Calculated properties

transition-state theory on optB88-vdW//r²SCAN+rVV10 run on amorphous SiO2 with 4.1 OH per nm², tricarbonyl(cycloheptatriene)molybdenum adsorbed on a full inhibitor layer of (dimethylamino)trimethylsilane (bound by SiMe3(NMe2) + H* → SiC3H9* + C2H7N; 2.8 per nm²), 1.45 nm² cell, gas at 10 Pa (remark: not checked against measurements; one patch of a glass that a learned potential made; the slab has a lower form; with estimated vibrations) finished: log10(θ) at adsorption-desorption equilibrium for the intact molecule, 250 °C, reactions ignored = -6.9